## Ba2Pd3 (space group R-3m, #166)
DFT-PBEsol results
atomic volume: 27.5 Å³ per atom

## lanthanum yttrium oxide (LaYO3) (space group R-3, #148)
SCAN+rVV10 results
atomic volume: 15.8 Å³ per atom